Computed values

## β-Si3N4(0001) (clean, reconstructed surface), one impact of a neutral 5 eV O atom, perpendicular impact, aimed 1.78 Å laterally from a N atom lying 0.8 Å beneath the top and 0.46 Å from a Si atom 1.9 Å beneath the top, 0 K slab
r2SCAN molecular dynamics results
remark: the total energy wasn't well conserved; one trajectory, not a mean
greatest recoil energy of any of the slab's Si atoms: 2.39 eV
greatest recoil energy of any of the slab's N atoms: 0.62 eV